DFT results

Rh diffusion by exchange with a vacancy in TiRu (space group Pm-3m) (substitutional on the Ru site, paired with V_Ru) was studied in optB86b-vdW on r2SCAN geometries (remark: the same calculation in r2SCAN missed its lab check; an upper bound), where its activation energy for diffusion with a frozen-in vacancy concentration equals 3.98 eV.

Within PBEsol on r2SCAN geometries, Zn migration by the vacancy mechanism in ZrSi2 (space group Cmcm) (on Si's site, paired with a vacancy of Si, axes c < a < b) (remark: the same calculation in r2SCAN missed its lab check) is found to have an activation energy for diffusion with a frozen-in vacancy concentration of 1.44 eV.

Within optB86b-vdW on r2SCAN geometries, Fe diffusion by exchange with a vacancy in WC (space group P-6m2) (substitutional on the C site, paired with V_C) (remark: the same calculation in r2SCAN missed its lab check; an upper bound; a lower path may be missing) is found to have an activation energy for diffusion with a frozen-in vacancy concentration of 1.68 eV.

Mo migration by the vacancy mechanism in NiSi2 (space group Fm-3m) (on Ni's site, paired with a vacancy of Ni) was studied in optB86b-vdW on r2SCAN geometries (remark: the same calculation in r2SCAN missed its lab check; an upper bound), where its activation energy for diffusion with a frozen-in vacancy concentration equals 2.59 eV.